First-principles data

Ba2HfTaO6 (Fm-3m) by r2SCAN => electron-phonon resistivity at 300 K 16.9 μΩ cm
L21 Ni2MgSb by PBEsol => electron-phonon resistivity at 300 K 19.3 μΩ cm
TiCu2Zn (Fm-3m) by r2SCAN => electron-phonon resistivity at 300 K 16.5 μΩ cm
LaTiPt2Al (I-4m2) by r2SCAN => electron-phonon resistivity at 300 K 77.7 μΩ cm
Li2PdAl (F-43m), on the lattice of Li2AgAl by r2SCAN => electron-phonon resistivity at 300 K 9.9 μΩ cm
La3AlO (Pm-3m), shear strain of +1.12% between the [110] and [001] directions by r2SCAN => electron-phonon resistivity at 300 K 23.1 μΩ cm
BaPt3 (R-3m) by PBEsol => electron-phonon resistivity at 300 K 14.5 μΩ cm
HfMoC (P31m) by r2SCAN (remark: doubtful) => electron-phonon resistivity at 300 K 103.5 μΩ cm